rVV10 gives P substituting for S (site 7 of 10) in Ta3NbMoS10 (Cm) (1 in 30) (remark: doubtful: the average over energy may be far from the value at the Fermi level itself, and can even change the other way) a density of electronic states g(E) within roughly 0.4 eV on either side of the Fermi level of 0.560 states/eV per atom.